Computed values

bare W(110), HfCl4 adsorbed on a full inhibitor layer of butyltrihydroxysilane (bound by Si(nBu)(OH)3 → SiC4H11O3* + ½ H2; 5.4 per nm²), 1.48 nm² cell
functional: r2SCAN+rVV10
shortest distance from the molecule's Hf to an inhibitor's H: 2.74 Å
precursor Hf height above the top non-hydrogen atom of the undisturbed layer: 2.1 Å
total Bader charge of the adsorbed molecule: -0.07 e